## ordered NdAlSi₀.₅Ge₁.₅ in P3m1
MACE-MPA-0 (machine-learned potential) results
formation energy: -0.50 eV per atom

## (010) ScZr₇ surface in Immm, 9.8 Å thick film
r²SCAN results
average nearest-neighbour interatomic distance: 2.916 Å
slab thickness between the outermost nuclei: 9.163 Å
minimum atomic pair distance r_min: 2.833 Å